Simulation summary

Crystal; System; Theory; Remark; Thermochemical threshold energy at 0 K [eV]
the gas-phase dissociative electron attachment e⁻ + NC4H8 → C4H7N (SMILES C1=NCCC1) + H⁻; parent molecule: the neutral radical of the pyrrolidino ligand; B2GP-PLYP-D3(BJ)//ωB97X-D3(BJ); not checked against measurements; 0.70
gas-phase dissociative ionization e⁻ + GaMe2(tBu) → GaMe2⁺ + tBu + 2 e⁻; -; PBE0-D3(BJ)//ωB97X-D3(BJ); not checked against measurements; 8.46
gas-phase dissociative ionization e⁻ + ZrCl(OEt) → Zr(OEt)⁺ + Cl + 2 e⁻; -; B2GP-PLYP-D3(BJ)//ωB97X-D3(BJ); "not checked against measurements; a ground state's spin is unsure"; 11.01
the gas-phase dissociative ionization e⁻ + Hf(SiH3)(OMe)3 → Hf(SiH3)(OMe)2 + OCH3⁺ (rearranged) + 2 e⁻; -; PBE0-D3(BJ)//ωB97X-D3(BJ); not checked against measurements; 12.61
gas-phase ion-pair formation e⁻ + Ru(OMe)3 → Ru(OMe)2⁻ + OCH3⁺ (rearranged) + e⁻; -; r2SCAN-D4//ωB97X-D3(BJ); not checked against measurements; 8.98
reaction RhOCl(g) + e⁻ → RhO⁺(g) + Cl(g) + 2e⁻; -; r2SCAN-D4//ωB97X-D3(BJ); not checked against measurements; 12.32
CdS(g) + e⁻ → Cd(g) + S⁻(g); -; PBE0-D3(BJ)//ωB97X-D3(BJ); not checked against measurements; -1.00
gas-phase reaction e + Ni(CO)3(NH3) → NH3⁺ + Ni(CO)3 + 2e; -; PBE0-D3(BJ)//ωB97X-D3(BJ); not checked against measurements; 10.62